DFT results

* the reaction IrO(acac)* → IrO* + acac* on Ir(111), acac: acetylacetonate: optB88-vdW//rev-vdW-DF2 (remark: this method puts whole depositions too far uphill) ΔE of reaction with adsorbates at infinite separation -0.43 eV
* tetragonal Hf2In5 (#127), r2SCAN-optimized geometry: r²SCAN+SOC + Boltzmann transport with a constant mean free path (remark: not checked against measurements) orbital magnetoresistance with the field perpendicular to the current (three-axis average, field × mean free path = 100 T nm) 5.3 %, orbital magnetoresistance with the field perpendicular to the current (three-axis average, field × mean free path = 1000 T nm) 110 %, longitudinal Lorentz-force magnetoresistance Δρ/ρ0 (three-axis mean, B × mean free path = 100 T nm) 2.1 %, longitudinal Lorentz-force magnetoresistance Δρ/ρ0 (three-axis mean, B × mean free path = 1000 T nm) 33 %
* the gas-phase dissociative ionization e⁻ + NOI → NO⁺ + I + 2 e⁻: B2GP-PLYP-D3(BJ)//ωB97X-D3(BJ) (remark: not checked against measurements) thermodynamic threshold energy at 0 K 9.89 eV
* SiH2Me2 adsorbed on α-cristobalite SiO2(101) with 4.9 single silanols per nm², coverage 0.61 per nm², intact: r²SCAN+rVV10 (remark: this method missed its lab check) E_ads (negative for stable adsorption) -0.39 eV
* GaAs, vacancy on the arsenic sublattice (V_{As}), spin-polarized, total moment 1 μB at charge state 0 and 0 μB at charge state -1: HISS + one-dimensional multiphonon theory with HSE06 coupling (remark: one charge is never the lowest (negative U); one vibration describes it poorly; such values missed their lab check badly, and real capture can be far faster) direct MPE electron capture cross section at room temperature (initial charge 0) 4.9e-14 cm²
* cubic W (#229), 1/2[1-11](110) slip, 3% tensile strain normal to the plane, including the work done against the constant normal stress: LDA on r²SCAN geometries (remark: not checked against measurements) unstable stacking fault energy γ_usf with relaxation only normal to the slip plane 1535 mJ/m²
* cubic RuAl (#221), randomly distributed Ru vacancies, concentration 24% on the ruthenium sublattice, 11.8 per 100 sites overall: DFT (PBEsol) typical Ru–Ru nearest-neighbor distance 2.93 Å, typical dNN(Ru→Al) 2.53 Å, typical Al–Al nearest-neighbor distance 2.90 Å
* amorphous In-Ga-Zn-O (In:Ga:Zn = 10:1:1), In atom (neighbours O at 2.19, 2.20, 2.24, 2.24 and 2.24 Å; H at 1.85 Å; nearest metal In at 3.28 Å; 1.85 Å from the defect) at interstitial H (charge -1; as H on metal; nearest metals In at 1.9 Å, In at 2.3 Å, In at 2.9 Å, Ga at 3.1 Å and Ga at 3.4 Å): r²SCAN ΔSCF (remark: not checked against measurements; a learned potential made the glass; usually not the lowest form at this charge; without the cell's charged background, about 0.2 eV higher per unit of positive charge) In 3d chemical shift in binding energy, referenced to the average of all In sites in the defect-free film -0.04 eV
* InMe3 adsorbed on fluorinated monoclinic HfO2(001), with 7.6 bridging F per nm², coverage 0.95 per nm², intact: RPBE-D3//r²SCAN+rVV10 (remark: not checked against measurements; one of several forms of this termination; the surface is metastable, as it has a lower form) E_ads (negative for stable adsorption) -0.74 eV
* Co at the [0001] Σ13 (31-40) symmetric tilt grain boundary in hcp Ru, area per solute atom of 0.83 nm²: DFT (PBEsol) (remark: only its sign in r2SCAN was checked against measurements) solute-induced change in the work of separation per solute atom in the Rice-Wang model, lowest-energy site on either fracture surface (negative = embrittling) 0.00 eV
* clean TiN(100), reaction Ru(PhEt)(Et-chd) → Ru(PhEt)* + Et-chd* (Ru(PhEt)(Et-chd) = (1-ethyl-1,4-cyclohexadiene)(ethylbenzene)ruthenium) at a full inhibitor layer of acetic acid (bound by AcOH → C2H3O2* + ½ H2; 5.6 per nm²), 1.78 nm² slab cell, gas phase at 10 Pa: transition-state theory on r²SCAN+rVV10 (remark: not checked against measurements; a structure isn't fully relaxed; from a constrained structure, not a true saddle; with estimated vibrations) log10 of the reaction probability per surface collision at 250 °C -47.4
* baddeleyite (ZrO2), interstitial sodium (Na_{i}): r²SCAN with HSE06 band edges + a polaron self-interaction correction (remark: a lower state may be missing) ZPL (h⁺ capture at q = 0) 4.69 eV, Franck–Condon relaxation energy on hole trapping by the 0 charge state 0.77 eV, mean energy of the phonons coupled to hole capture by a centre of charge 0 68 meV, Huang–Rhys factor S (lower bound, hole capture, q = 0) 11.4, classical barrier ΔEb for non-radiative hole capture in the 0 charge state 4.97 eV, photoluminescence linewidth at room temperature for recombination of a valence-band hole with the defect in charge state 0 0.58 eV
* single Ag adatom on suspended graphene containing a triple vacancy, transition state for permeation through the layer: r²SCAN+rVV10 out-of-plane distance from the center plane of the sheet 1.36 Å, Bader charge of Ag 0.46 e, m_Hirshfeld(Ag) 0.00 μ_B, net spin moment 0 μ_B, nearest-neighbor Ag–C distance 2.11 Å, deformation energy, E_def, of the 2D sheet 0.46 eV
* gaseous CrF2⁺, quartet, cation of: chromium difluoride: ωB97X-D3(BJ) distance from central Cr to ligand F 1.673 Å, F–Cr–F angle 133 degrees
* the gas-phase reaction Ru(C2H5)Cp(CO)2 + Si(OH)(OSiH3)3 → RuCp(OH)(CO)2 + Si(OSiH3)3(CH2CH3), second reactant: a molecular model of a lone silanol; surface modeled: silica: ωB97X-D3(BJ) ΔS_rxn at 298 K and 1 bar 0.4 J/(mol K), zero-point energy difference (products minus reactants) -2.4 kJ/mol
* amorphous Si3N4 with 4.3×10¹⁴ cm⁻² NH2 and 4.3×10¹⁴ cm⁻² NH, MoO2Cl2 adsorbed on a full inhibitor layer of 1,2,4-triazole (bound by triazole + NH2* → C2H2N3* + NH3; 3.4 per nm²), lateral cell area: 1.16 nm²: transition-state theory on HSE06-D3(BJ)//r²SCAN+rVV10 (remark: not checked against measurements; one patch of a glass that a learned potential made; the slab has a lower form; with estimated vibrations) activation energy for molecular desorption from the Arrhenius equation at 400 °C 1.32 eV, lg(k_des/s⁻¹), molecular desorption, T = 250 °C 5.0, lg(k_des/s⁻¹), molecular desorption, T = 400 °C 7.9, lg(k_des/s⁻¹), molecular desorption, T = 550 °C 9.6